DFT results

r²SCAN run on LiTlSe2 [No. 122], (110)-oriented surface, 6.3 Å thick layer finished: surface energy = 0.37 J/m²
HSE06 run on Y5HfP6 [No. 12], (010)-oriented surface, 17.6 Å thick layer (remark: doubtful: it includes the strain energy of another functional's geometry) finished: surface energy = 1.51 J/m²
PBEsol run on TiSiC2 [No. 156], (11-20)-oriented surface, 9.7 Å thick layer finished: surface energy = 2.04 J/m²
PBEsol run on Ga2GeO5 [Cmcm], (010) surface, 9.8 Å film finished: surface energy = 1.09 J/m²
HSE12s run on Ta2Mo3 [No. 123], (110)-oriented surface, 9.0 Å thick layer (remark: doubtful: it includes the strain energy of another functional's geometry) finished: surface energy = 3.11 J/m²
r²SCAN run on UNi2 [No. 194], (10-10)-oriented surface, 4.2 Å thick layer (remark: doubtful: it includes the strain energy of another functional's geometry) finished: surface energy = 1.87 J/m²
optB88-vdW run on TiPdZn2 [F-43m], (110) surface, 8.6 Å film (remark: doubtful: it includes the strain energy of another functional's geometry) finished: surface energy = 1.61 J/m²
HSE06 run on MgHg2Te3 [No. 44], (100)-oriented surface, 9.2 Å thick layer finished: surface energy = 0.19 J/m²
HISS run on RbZnInAs2 [C2/m], (100) surface, 6.7 Å film (remark: doubtful: it includes the strain energy of another functional's geometry) finished: surface energy = 0.36 J/m²
WC run on GaGe2Bi [I-42d], (110) surface, 10.6 Å film (remark: doubtful: it includes the strain energy of another functional's geometry) finished: surface energy = 0.65 J/m²
PBEsol run on Y6BSe3S2 [No. 12], (010)-oriented surface, 5.9 Å thick layer finished: surface energy = 1.04 J/m²
SevenNet-0 (machine-learned potential) run on CaPd2Sn [P63/mmc], (10-10) surface, 7.9 Å film finished: surface energy = 0.97 J/m²
r²SCAN run on PtPdCu2 [No. 225], (110)-oriented surface, 4.2 Å thick layer finished: surface energy = 1.70 J/m²
MACE-MPA-0 (machine-learned potential) run on InGa2As2Sb [No. 44], (100)-oriented surface, 4.2 Å thick layer finished: surface energy = 0.37 J/m²
r²SCAN+SOC run on Mg2Au2Ag [No. 127], (100)-oriented surface, 11.2 Å thick layer (remark: doubtful: it includes the strain energy of another functional's geometry) finished: surface energy = 1.20 J/m²
PBEsol run on RhNi4 [I4/m], (101) surface, 9.0 Å film finished: surface energy = 2.73 J/m²
PBEsol run on CdHg2Zn2Te5 [R3m], (010) surface, 8.9 Å film finished: surface energy = 0.22 J/m²
PBEsol run on La3Ru2Cu4 [No. 12], (110)-oriented surface, 7.8 Å thick layer finished: surface energy = 1.18 J/m²
PBEsol run on Pd3Se4 [No. 12], (110)-oriented surface, 10.9 Å thick layer finished: surface energy = 0.56 J/m²
PBEsol+SOC run on Li2NiO3 [No. 12], (010)-oriented surface, 4.2 Å thick layer finished: surface energy = 2.32 J/m²
r²SCAN+rVV10 run on Sc3CoIn2 [P4/mmm], (110) surface, 6.7 Å film finished: surface energy = 1.51 J/m²
PBEsol run on ordered Hg0.5Zn0.5Te [No. 33], (010)-oriented surface, 8.9 Å thick layer finished: surface energy = 0.21 J/m²
SG4 run on Ta8Mo [No. 139], (101)-oriented surface, 12.3 Å thick layer (remark: doubtful: it includes the strain energy of another functional's geometry) finished: surface energy = 3.04 J/m²
r²SCAN run on Mg5Zn [No. 187], (11-20)-oriented surface, 4.7 Å thick layer finished: surface energy = 0.84 J/m²
r²SCAN run on YTaN2O [No. 62], (001)-oriented surface, 11.0 Å thick layer finished: surface energy = 1.77 J/m²
PBEsol run on Hf4NbN5 [I4/m], (001) surface, 4.5 Å film finished: surface energy = 1.63 J/m²
r²SCAN+rVV10 run on Mn2AlSi [No. 123], (110)-oriented surface, 6.1 Å thick layer finished: surface energy = 1.43 J/m²
PET-OMat-S (machine-learned potential) run on Mo2CoNiSi2 [R3m], (11-20) surface, 7.7 Å film finished: surface energy = 1.73 J/m²
r²SCAN+D3(BJ)-ATM run on Sr2Pd3 [No. 64], (110)-oriented surface, 7.2 Å thick layer finished: surface energy = 1.19 J/m²
HSE12s run on orthorhombic SrSnO3 [Pnma], (001) surface, 5.7 Å film (remark: doubtful: it includes the strain energy of another functional's geometry) finished: surface energy = 1.13 J/m²
WC run on Ta2RuN3 [No. 189], (10-10)-oriented surface, 13.3 Å thick layer (remark: doubtful: it includes the strain energy of another functional's geometry) finished: surface energy = 3.36 J/m²
LDA run on Bi3AsS3 [No. 11], (010)-oriented surface, 10.3 Å thick layer (remark: doubtful: it includes the strain energy of another functional's geometry) finished: surface energy = 0.58 J/m²